## Ag3NaTe4O14 in C2/m
DFT (r2SCAN) results
alloy formation enthalpy from the Imma parent compounds Ag2Te2O7 and Na2Te2O7: -2.908 meV/atom